Mg at the Σ9 (114)[1-10] symmetric tilt grain boundary in fcc Rh, substituting for Rh 0.7 Å from the boundary plane, one solute atom per 1.23 nm²
functional: DFT-r2SCAN
remark: this method missed its lab check
energy of the segregated solute minus that of the solute on a substitutional site in bulk Rh: -0.10 eV